Simulation summary

| Compound | Symmetry | System | Method | Remark | Result |
|---|---|---|---|---|---|
| bilayer of GaSe-type In2SSe (S-In-In-Se from the bottom) on InSe in AbbA BaaB stacking | - | sites lettered from the bottom, anions in capitals, strained to a common lattice | r²SCAN+rVV10 | not checked against measurements | interlayer spacing between the facing atomic planes 3.095 Å; electrostatic potential step (vacuum above minus below) 113.4 mV; interlayer shear mode of rigid layers 13.1 cm-1; interlayer breathing mode of rigid layers 24.6 cm-1; electron transfer from the lower layer to the upper 1.32 ×10¹² cm⁻² |
| gas-phase ligand-exchange reaction TaH<sub>3</sub>F<sub>2</sub> + AlH<sub>3</sub> → TaH<sub>4</sub>F + AlH<sub>2</sub>F | - | - | PBE0-D3(BJ)//ωB97X-D3(BJ) | not checked against measurements | reaction enthalpy at 298 K 48.2 kJ/mol |
| 4H-carborundum | - | Vac<sub>Si</sub>-B<sub>C</sub> associate, on the hexagonal site of Si and the quasi-cubic site of C, net spin 2 μB at charge -1 and 1 μB at charge -2 | DFT-r2SCAN | the same atoms are lower as another defect | mass-weighted displacement ΔQ between the charge states (-1/-2) 0.75 amu^½ Å; largest displacement of an atom between the charge states (-1/-2) 0.06 Å |
| cubic carbon | Fd-3m | S<sub>C</sub>-Mg<sub>C</sub> associate, in its lowest form at each charge | DFT-HSE06 | the spin is unsure | transition level above valence band (+2/+1) 0.26 eV; pressure coefficient of the transition level's height above the valence band (+2/+1) -8 meV/GPa; pressure coefficient of the transition level's depth below the conduction band (+2/+1) 13 meV/GPa |
| gas-phase silylation W((CH3)3CN)2(N(CH3)2)2 + SiH4 → W((CH3)3CN)2(N(CH3)2)(SiH3) + HN(CH3)2 | - | - | ωB97M-V//ωB97X-D3(BJ) | not checked against measurements | reaction enthalpy at 298 K 40.7 kJ/mol; Gibbs energy of reaction at 100 °C and 1 bar 29.0 kJ/mol; Gibbs energy of reaction at 200 °C and 1 bar 25.4 kJ/mol; Gibbs energy of reaction at 300 °C and 1 bar 21.8 kJ/mol; Gibbs energy of reaction at 400 °C and 1 bar 18.1 kJ/mol |
| Mg-doped polar orthorhombic (Pca2_1) HfO<sub>2</sub> with Mg on 3.12% of cation sites, compensating vacancies on 1.56% and uncompensated vacancies on 1.56% of the O sites | - | stress-free, one quasi-random Hf31MgO62 cell, single domain, axis 1 the long one and 3 along the polarization as counted from fluorite | DFT (LDA) | not checked against measurements | piezoelectric constant d33 -2.7 pm/V; piezoelectric constant d31 -0.9 pm/V; piezoelectric constant d32 -1.8 pm/V; piezoelectric constant d15 -1.4 pm/V; piezoelectric constant d24 8.4 pm/V; piezoelectric constant d33,f of a clamped film (along c) -3.69 pm/V |
| diffusion of Zn along the (20-21)[1-210] symmetric tilt GB in hcp Ru | - | - | DFT-r2SCAN | this method missed its lab check | migration barrier of the pair of substitutional Zn and a vacancy on Ru sites (along [1-210]) 1.29 eV; migration barrier of the pair of substitutional Zn and a vacancy on Ru sites (along [10-1-4]) 2.70 eV |
| amorphous In-Ga oxide (In:Ga = 1:1) | - | O vacancy holding one H (charge 0; as H on metal; the missing O was bonded to 1 In and 2 Ga; nearest metals Ga at 2.0 Å, Ga at 2.3 Å, In at 2.4 Å, In at 2.7 Å and In at 3.5 Å) | HSE06 on r²SCAN geometries | not checked against measurements; a learned potential made the glass; this form is never the stable one in HSE06 | standard deviation of the whole ESR pattern from In, Ga and H hyperfine splittings 302.9 mT; standard deviation of the whole ESR pattern from In, Ga and H hyperfine splittings (without the nucleus that adds most) 27.5 mT; participation ratio of the spin (as a share of a cell of about 180 atoms) 0.039 |
| bare (0001) surface of α-Al<sub>2</sub>O<sub>3</sub> | - | Cl atom (in Cl2Si; bonded to Si, and to Al of the surface; Cl-Si 2.17 Å, Cl-surface Al 2.39 Å) of the adsorbed product of the step SiCl3* → SiCl2* + Cl* (earlier: Si2Cl6 dissociates at its bond to SiCl3; SiCl3 = trichlorosilyl), coverage 0.73 per nm² | HSE06 ΔSCF on r²SCAN+rVV10 geometries | its lab check passed, but had no case like this; the product may have lower forms | core-level Cl 2p3/2 binding energy (from the vacuum level of the adsorbate-free surface, calibrated to one measured line) 205.97 eV |
| cubic boron nitride | F-43m | Ge<sub>i</sub>, in the lowest form on its migration path | DFT-r2SCAN | a rival form or path lies close; not checked against measurements | lowest principal value of the elastic dipole (positive if it expands the crystal) (charge +2, Fermi level at the valence band top) 40.6 eV; middle principal value of the elastic dipole (positive if it expands the crystal) (charge +2, Fermi level at the valence band top) 43.5 eV; highest principal value of the elastic dipole (positive if it expands the crystal) (charge +2, Fermi level at the valence band top) 71.2 eV |
| rocksalt (RS) AlN supercell with 12.5 substitutional Mg atoms per 100 cation sites and 4.17 compensating vacancies per 100 N sites | - | stress-free, one quasi-random Al42Mg6N46 cell | r²SCAN+rVV10 | this method missed its lab check | energy relative to the wurtzite phase 195.3 meV per formula unit |
| clean Ge(100)-p(2×2) with buckled dimers | - | N atom (in C6H18HfN3; bonded to 2 C, and to Ge of the surface) of the adsorbed product of the step Hf(NMe2)3* → Hf(NMe2)2* + NMe2* (earlier: Hf(NMe2)4 dissociates at its bond to NMe2), coverage 0.78 per nm² | PBEsol ΔSCF on r²SCAN+rVV10 geometries | not checked against measurements; the product may have lower forms | core-level N 1s binding-energy shift (relative to N bonded to 2 C and Hf in gaseous Hf(NMe2)4) 0.08 eV |